Computed values

formula  symmetry  case  method  remark  result
cobalt  P63/mmc, #194  [-12-10]-oriented step edge, as found on vicinal surfaces inclined toward (0001), on the (10-11) face, unreconstructed, terrace ending in a close pair of planes, one layer high, from the vicinal (30-34) surface with terraces 14.5 Å wide, lowest-energy edge termination in PBEsol, whose least coordinated atom is Co with 7 neighbours  r2SCAN+rVV10 on rescaled PBEsol geometries  this method missed its lab check; a single point with large forces left, so relaxing it would change the energy; depends on the convention for the terraces' area, here their perpendicular projection  step formation energy per period 243 meV; step formation energy per length 98.6 meV/Å
rhodium  Fm-3m, #225  step running along the [1-10] direction on the (110) facet, unreconstructed, one layer high, from the vicinal (3 3 -1) surface with terraces 5.7 Å wide  LDA on rescaled PBEsol geometries  the same calculation in r2SCAN+rVV10 missed its lab check; not converged with the slab's thickness or the k-mesh  step formation energy per period 6 meV; step formation energy per length 2.2 meV/Å
titanium nitride  Fm-3m, #225  close-packed ledge of type B (triangular microfacet) on the (111) surface, Ti-terminated,, unreconstructed, one layer high, from the vicinal (332) surface with terraces 13.8 Å wide, second lowest-energy edge termination in PBEsol at midway chemical potentials, whose least coordinated atom is Ti with 2 neighbours, with 0.33 fewer N atoms per period than the crystal and its terraces would have  r2SCAN+rVV10 on rescaled PBEsol geometries  this method missed its lab check; run without spin, though a magnetic state lies lower; the unreconstructed terrace may be unstable against steps  step formation energy per period (chemical potentials midway between the pure elements' limits) 873 meV; step formation energy per length (chemical potentials midway between the pure elements' limits) 291.7 meV/Å; step formation energy per period (Ti-rich, at pure Ti's chemical potential) 192 meV; step formation energy per period (N-rich, at pure N's chemical potential) 1555 meV
nickel  Fm-3m, #225  [11-2]-oriented open step edge on the (111) face, unreconstructed, one layer high, from the vicinal (243) surface with terraces 7.3 Å wide  r2SCAN+rVV10 on rescaled PBEsol geometries  this method missed its lab check  step formation energy per period 885 meV; step formation energy per length 208.2 meV/Å